Calculated properties

Within r²SCAN+rVV10//rev-vdW-DF2, the reaction Ru(acac)2(CO)2* + O* → Ru(acac)(CO)2* + CH3C(O)2CHC(CH3)O* on Ru(10-11) (acac: acetylacetonate) (remark: this method puts whole depositions too far uphill) is found to have a reaction energy relative to isolated adsorbed species, without coadsorbate interactions of -0.17 eV. the gas-phase proton-transfer reaction Pt(CH3)2(CO)2 + CH3OH → Pt(CH3O)(CH3)(CO)2 + CH4 was studied in PBE0-D3(BJ)//ωB97X-D3(BJ) (remark: the same calculation in ωB97M-V missed its lab check on transition metals' reaction enthalpies), where its enthalpy change of the reaction at 298 K equals -12.3 kJ mol⁻¹. Within optB88-vdW on rev-vdW-DF2 geometries, an ordered monolayer of the thiol C11H25NS (R-SH → RS* + ½ H2, R = 11-aminoundecyl) on bare TiN(100) (3.74 molecules per nm², 1 per cell) (remark: not checked against measurements) is found to have an energy of reaction per attached molecule starting from the unfunctionalised substrate and the gas (negative if downhill) of -2.55 eV. Within CCSD(T)//ωB97X-D3(BJ), the gas-phase ion-pair formation e⁻ + ZnCpMe → ZnMe⁺ + Cp⁻ + e⁻ (remark: not checked against measurements) is found to have an Eth (thermochemical, 0 K) of 8.82 eV.